DFT results

compound & symmetry & system & functional & quadrupolar coupling constant CQ for nitrogen-14 [MHz] & N↑ − N↓ in the atom's Voronoi cell [electrons] \\
\hline
wurtzite AlN & P63mc & B on Al's site next to Hf on Al's site, charge 0, spin 1/2, about C1 symmetry, nucleus: N with 1 B at 1.58 Å, 2 Al at 1.94 to 1.95 Å and 1 Hf at 2.09 Å, 2.09 Å from the atom with the most spin & r²SCAN on HSE06 geometries & -1.59 & 0.063 \\